## a-SiO2 with Si-CH3 species at an areal density of 4.1 nm⁻², etch step (*O)2Si(CH3)2 + HF(g) + HF(g) → (*O)SiF(CH3)2 + *OH + HF(g) (HF breaking the Si-O back bond, with a second HF as the proton's relay), Si center, neighbors before reaction O (1.64 Å), O (1.65 Å), C (1.84 Å) and C (1.85 Å), scission of the 1.65 Å bond, 1.45 nm² cell
transition-state theory on rev-vdW-DF2//r2SCAN+rVV10 results
remark: r2SCAN+rVV10 missed its lab check on barriers; may include the release of crowding strain; one patch of a glass that a learned potential made; one site of one small amorphous model
base-10 logarithm of the first-order rate constant in s⁻¹ for reaction of the adsorbed reactant at 25 °C: -5.6
base-10 logarithm of the first-order rate constant in s⁻¹ for reaction of the adsorbed reactant at 250 °C: 1.6
base-10 logarithm of the first-order rate constant in s⁻¹ for reaction of the adsorbed reactant at 600 °C: 5.4

## GaN(0001) with H background coverage around the reaction site, reaction CH3* + H* → CH4(g) (recombinative desorption) at two neighbouring top atoms (B-CH3 and Ga-H), 3/4 ML H, 1.05 nm² supercell
transition-state theory on rev-vdW-DF2//r2SCAN+rVV10 results
remark: r2SCAN+rVV10 missed its lab check on barriers
log10 of the rate constant in s⁻¹ from an intermediate at 700 °C: 2.3
log10 of the rate constant in s⁻¹ from an intermediate at 900 °C: 4.2
log10 of the rate constant in s⁻¹ from an intermediate at 1100 °C: 5.6

## F-terminated Si(100)-(2×1), one F per dimer atom, etch step (*Si)2GeF2 → the surface without it + GeF2(g) (GeF2 leaving; once the site has reacted with 1 F2; Ge in place of the reacting Si atom), A = 1.18 nm² per surface cell
transition-state theory on HSE06-D3(BJ)//r2SCAN+rVV10 with a ωB97M-V cluster correction results
remark: r2SCAN+rVV10 missed its lab check on barriers; the products lie above the transition state
log10[k(25 °C)/s⁻¹] for crossing the barrier: -23.4
log10[k(250 °C)/s⁻¹] for crossing the barrier: -7.2
log10[k(600 °C)/s⁻¹] for crossing the barrier: 1.3

## hydrogen-terminated (100) surface of Si0.5Ge0.5 (2×1 reconstruction, one H per dimer atom), reaction Si-H* + AlMe3 → Si-AlMe2* + CH4 (ligand exchange on a hydrogen-ended surface), lateral cell area of 1.22 nm²
transition-state theory on rev-vdW-DF2//r2SCAN+rVV10 results
remark: not checked against measurements; one random arrangement of the alloy
log₁₀ of the first-order rate constant for reaction from the adsorbed state, in s⁻¹, at 300 °C: 4.8
log₁₀ of the first-order rate constant for reaction from the adsorbed state, in s⁻¹, at 400 °C: 5.9

## clean Ge(001)-(2×1) apart from the reaction site, reaction BCl2* → BCl* + Cl* (decomposition of an adsorbed fragment; the group's Cl moves to a surface Ge atom that is two bonds from its site, and its B atom bonds to a surface Ge atom that is two bonds from its site) at the two atoms of one dimer (Ge-BCl2 and Ge-Cl), lateral cell area of 2.56 nm²
transition-state theory on rev-vdW-DF2//r2SCAN+rVV10 results
remark: r2SCAN+rVV10 missed its lab check on barriers
lg(k/s⁻¹) at 300 °C: 2.5
lg(k/s⁻¹) at 400 °C: 4.0
lg(k/s⁻¹) at 500 °C: 5.2

## bare silicon (001) wafer surface, 2×1 reconstructed, reaction BH3(g) → BH2* + H* (dissociative adsorption; BH2 goes to the As atom and H to the Si atom) at the two atoms of one dimer (bare Si and bare As), lateral cell area of 2.36 nm²
transition-state theory on rev-vdW-DF2//r2SCAN+rVV10 results
remark: r2SCAN+rVV10 missed its lab check on barriers; a barrierless path may exist; a higher saddle may lie on the way; the adsorbed state is at another site; the saddle may be that of another motion
log₁₀ of the first-order rate constant for reaction from the adsorbed state, in s⁻¹, at 400 °C: 5.3
log₁₀ of the first-order rate constant for reaction from the adsorbed state, in s⁻¹, at 600 °C: 7.1
log₁₀ of the first-order rate constant for reaction from the adsorbed state, in s⁻¹, at 800 °C: 8.3
log₁₀ of the first-order rate constant for reaction from the adsorbed state, in s⁻¹, at 1000 °C: 9.0

## β-Si3N4(0001) with 6.0 NH2 and 6.0 NH per nm², reaction N-MoCl4* + N2H4 → N-MoCl3(NHNH2)* + HCl (co-reactant's ligand exchange; following N-H* + MoCl5 → N-MoCl4* + HCl; the grafted Mo is bonded to one N of the surface; one surface proton has also moved), 1.50 nm² cell
transition-state theory on ωB97M-V//r2SCAN+rVV10 results
remark: r2SCAN+rVV10 missed its lab check on barriers; a lower path may exist; the products lie above the transition state; the saddle may be that of another motion
log₁₀ of the first-order rate constant for reaction from the adsorbed state, in s⁻¹, at 400 °C: 5.3

## bare rutile TiO2(110), etch step *OH + *OH → *O + H2O(g) (H2O forming from OH and a neighbouring OH; once the site has reacted with 2 HF), 1.15 nm² cell
transition-state theory on rev-vdW-DF2//r2SCAN+rVV10 results
remark: not checked against measurements; sensitive to the slab's thickness; the initial surface may have a lower form; the products lie above the transition state
log10[k(25 °C)/s⁻¹] for crossing the barrier: -6.1
log10[k(250 °C)/s⁻¹] for crossing the barrier: 2.1
log10[k(600 °C)/s⁻¹] for crossing the barrier: 6.4

## Ru(0001) with 4.0 F/nm² on the terrace, etch step *RuF + *F → RuF2(g) (the Ru is an adatom, and takes F from the terrace), A = 1.01 nm² per surface cell
transition-state theory on r2SCAN+rVV10 results
remark: not checked against measurements; the products lie above the transition state
log10[k(25 °C)/s⁻¹] for crossing the barrier: 3.4
log10[k(250 °C)/s⁻¹] for crossing the barrier: 7.3
log10[k(600 °C)/s⁻¹] for crossing the barrier: 9.4

## bare α-Al2O3(0001), reaction HfCl3* → HfCl2* + Cl* (further dissociation; following HfCl4 → HfCl3* + Cl*; the grafted Hf is bonded to three O of the surface), 1.37 nm² cell
transition-state theory on RPBE//r2SCAN+rVV10 results
remark: not checked against measurements; a lower path may exist
log10 of the rate constant in s⁻¹ from the start of the path at 100 °C: -11.4
log10 of the rate constant in s⁻¹ from the start of the path at 200 °C: -6.3
log10 of the rate constant in s⁻¹ from the start of the path at 300 °C: -3.0
log10 of the rate constant in s⁻¹ from the start of the path at 400 °C: -0.6

## 4H-SiC(0001) with H on all other sites, reaction NH2* → NH* + H* (decomposition of an adsorbed fragment; the group's H moves to a surface Si atom that is two bonds from its site) at two neighbouring top atoms (Si-NH2 and bare Si), lateral cell area of 0.98 nm²
transition-state theory on rev-vdW-DF2//r2SCAN+rVV10 results
remark: r2SCAN+rVV10 missed its lab check on barriers
lg(k/s⁻¹) at 1100 °C: 7.1
lg(k/s⁻¹) at 1350 °C: 8.0
lg(k/s⁻¹) at 1600 °C: 8.6

## GaN(10-10), with one OH on each top Ga and one H on each top N, etch step *Ga + *OH + HF(g) + H2O(g) → *Ga-F + H2O(g) + H2O(g) (HF turning OH into H2O, with H2O as the proton's relay), 0.99 nm² cell
transition-state theory on HSE06-D3(BJ)//r2SCAN+rVV10 results
remark: not checked against measurements; the products lie above the transition state
base-10 logarithm of the first-order rate constant in s⁻¹ for reaction of the adsorbed reactant at 25 °C: 8.0
base-10 logarithm of the first-order rate constant in s⁻¹ for reaction of the adsorbed reactant at 250 °C: 9.8
base-10 logarithm of the first-order rate constant in s⁻¹ for reaction of the adsorbed reactant at 600 °C: 10.7

## H-covered Si0.75Ge0.25(001)-2×1, strained to the lattice of Si (−1.0%), reaction H* + H* → H2(g) (recombinative desorption) at the two atoms of one dimer (Si-H and Si-H), 2.36 nm² cell
transition-state theory on rev-vdW-DF2//r2SCAN+rVV10 results
remark: r2SCAN+rVV10 missed its lab check on barriers; one random arrangement of the alloy
lg(k/s⁻¹) at 400 °C: -4.8
lg(k/s⁻¹) at 600 °C: -0.6
lg(k/s⁻¹) at 800 °C: 2.0
lg(k/s⁻¹) at 1000 °C: 3.8

## Rh(111) with 6.0 Cl per nm² on its terrace, etch step *RhCl2 + *Cl → RhCl3(g) (the Rh is an adatom, and takes Cl from the terrace), 0.99 nm² cell
transition-state theory on r2SCAN+rVV10 results
remark: not checked against measurements; another form of the site takes a further ligand with no barrier; its electronic state is in doubt; r2SCAN+rVV10's magnetism here may be an artefact; the products lie above the transition state
log10[k(25 °C)/s⁻¹] for crossing the barrier: 8.4
log10[k(250 °C)/s⁻¹] for crossing the barrier: 10.1
log10[k(600 °C)/s⁻¹] for crossing the barrier: 11.0

## AlN(10-10) passivated with one NH2 group per top-layer Al and one H atom per top-layer N, reaction N-H* + BCl3 → N-BCl2* + HCl (first ligand exchange), lateral cell size 0.93 nm²
transition-state theory on RPBE//r2SCAN+rVV10 results
remark: r2SCAN+rVV10 missed its lab check on barriers; a lower path may exist; the products lie above the transition state
log10 of the first-order rate constant in s⁻¹ for barrier crossing from the adsorbed state at 100 °C: 10.6
log10 of the first-order rate constant in s⁻¹ for barrier crossing from the adsorbed state at 200 °C: 11.0
log10 of the first-order rate constant in s⁻¹ for barrier crossing from the adsorbed state at 300 °C: 11.3
log10 of the first-order rate constant in s⁻¹ for barrier crossing from the adsorbed state at 400 °C: 11.4